compound & symmetry & case & theory & surface energy γ̄ (mean of top and bottom surfaces) [J m-2] & isotropic part of the mean tensile surface stress [N/m] \\
\hline
CoNiAl2 & P4/mmm & (100) surface, ending in CoNi over 2 Al and, on the other side, ending in 2 Al over CoNi & r2SCAN & 2.70 & 2.5 \\